| Formula | Symmetry | Case | Method | Result | expt. |
|---|---|---|---|---|---|
| chalcopyrite zinc tin diphosphide | I-42d | - | r2SCAN+rVV10 | mass density 4.57 g/cm3; decomposition energy (negative if stable) -32 meV/atom; cohesive energy per atom 3.33 eV atom⁻¹ | density 4.527 g/cm³ (chalcopyrite, X-ray) |
| tetragonal ReIr3B2 | I4/mmm | - | r²SCAN | mass density 17.41 g/cm3; decomposition energy (negative if stable) 731 meV/atom; cohesive energy per atom 6.44 eV atom⁻¹; DOS at the Fermi level 0.69 per eV per atom | - |
| tetragonal ReAl | P4/nmm | - | r2SCAN+rVV10 | mass density 12.62 g/cm3; decomposition energy (negative if stable) -27 meV/atom; cohesive energy per atom 6.22 eV atom⁻¹; DOS at the Fermi level 0.15 per eV per atom | - |
| trigonal CsSnBiAs2 | P3m1 | - | r2SCAN+rVV10 | mass density 6.26 g/cm3; decomposition energy (negative if stable) 40 meV/atom; cohesive energy per atom 2.90 eV atom⁻¹ | - |
| rhombohedral SnF3 | R-3 | - | r2SCAN+rVV10 | mass density 4.63 g/cm3; decomposition energy (negative if stable) 37 meV/atom; cohesive energy per atom 4.14 eV atom⁻¹ | - |
| Tl2AgCuS2 | Pccm | - | r²SCAN | mass density 7.87 g/cm3; cohesive energy per atom 3.10 eV atom⁻¹ | - |
| Ba2Ti2SiO8 | Pna21 | - | r²SCAN | mass density 4.33 g/cm3; decomposition energy (negative if stable) 43 meV/atom; cohesive energy per atom 6.44 eV atom⁻¹ | - |
| Ca5TlGe2 | I4/mcm | - | r²SCAN | mass density 3.92 g/cm3; cohesive energy per atom 3.18 eV atom⁻¹ | - |
| cubic Li2CaZn | Fm-3m | - | GGA-PBEsol | mass density 2.43 g/cm3; DOS at the Fermi level 0.90 per eV per atom | - |
| orthorhombic Rb2HgTe2 | Ibam | - | r²SCAN | mass density 4.91 g/cm3; decomposition energy (negative if stable) -40 meV/atom; cohesive energy per atom 2.22 eV atom⁻¹ | - |
| YMn2H6 | F-43m | - | r²SCAN | mass density 4.63 g/cm3; decomposition energy (negative if stable) -36 meV/atom; cohesive energy per atom 3.11 eV atom⁻¹ | - |
| tetragonal mercury difluoride | P4_2/mnm | - | r²SCAN | mass density 7.91 g/cm3; decomposition energy (negative if stable) 50 meV/atom; cohesive energy per atom 2.30 eV atom⁻¹ | HgF2 (Fm-3m): cohesive energy 2.25 eV per atom (heats of formation) |
| hexagonal MoCrCoP3 | P6_3mc | - | r²SCAN | mass density 6.48 g/cm3; cohesive energy per atom 4.52 eV atom⁻¹; DOS at the Fermi level 0.318 per eV per atom | - |
| hexagonal CsRh3Bi5 | P6/mmm | - | r²SCAN | mass density 8.82 g/cm3; decomposition energy (negative if stable) 58 meV/atom; cohesive energy per atom 3.38 eV atom⁻¹; DOS at the Fermi level 0.65 per eV per atom | - |
| orthorhombic TcNiIr | Cmcm | - | r²SCAN | mass density 14.81 g/cm3; decomposition energy (negative if stable) 110 meV/atom; cohesive energy per atom 6.12 eV atom⁻¹; DOS at the Fermi level 0.74 per eV per atom | - |
| monoclinic Sb(TeO3)F | P2_1 | - | r2SCAN+D4 | mass density 5.67 g/cm3; decomposition energy (negative if stable) 14 meV/atom | - |
| monoclinic CsPdBr3 | C2/m | - | r2SCAN+rVV10 | mass density 4.53 g/cm3; decomposition energy (negative if stable) 61 meV/atom; cohesive energy per atom 2.99 eV atom⁻¹ | - |
| orthorhombic zinc nickel cyanide | Cccm | no spin | r²SCAN | mass density 2.18 g/cm3; cohesive energy per atom 5.39 eV atom⁻¹ | - |
| KZnP | P63/mmc | - | r2SCAN+rVV10 | mass density 3.16 g/cm3; decomposition energy (negative if stable) -103 meV/atom; cohesive energy per atom 2.64 eV atom⁻¹ | - |
| orthorhombic LiBe3AlS5 | C222_1 | - | r²SCAN | mass density 2.27 g/cm3; cohesive energy per atom 4.41 eV atom⁻¹ | - |
| cubic NaTaO3 | Pm-3m | - | r²SCAN | mass density 6.82 g/cm3; decomposition energy (negative if stable) 24 meV/atom; cohesive energy per atom 6.39 eV atom⁻¹ | NaTaO3 (Pnma): density 7.127 g/cm³ (single crystal) |
| orthorhombic SrPr2Pt3 | Cmcm | - | r2SCAN+rVV10 | mass density 10.69 g/cm3; decomposition energy (negative if stable) 14 meV/atom; DOS at the Fermi level 0.50 per eV per atom | - |
| orthorhombic BC2N | Amm2 | - | r2SCAN+rVV10 | mass density 2.30 g/cm3; decomposition energy (negative if stable) 247 meV/atom; cohesive energy per atom 7.09 eV atom⁻¹ | - |
| B2 PtAl | Pm-3m | - | r²SCAN | mass density 12.79 g/cm3; decomposition energy (negative if stable) 126 meV/atom; cohesive energy per atom 5.62 eV atom⁻¹; DOS at the Fermi level 0.31 per eV per atom | PtAl (P213): density 12.8 g/cm³ (X-ray) |